Crystal  Symmetry  Theory  Remark  HSE06 limiting barrier height for carriers from CdTe [eV]  VBO for holes coming from CdTe (HSE06, most stable face) [eV]  HSE06 conduction band offset relative to CdTe for the most stable surface [eV]
Hf$_{2}$Ba$_{3}$K$_{2}$O$_{5}$ClF$_{5}$(100)  P4mm  band alignment (HSE06, as a correction to r²SCAN+rVV10)  from the mean of two faces 0.6 eV apart; a learned potential puts a cut that couldn't be used 0.48 J/m² lower  -0.31  -0.31  3.50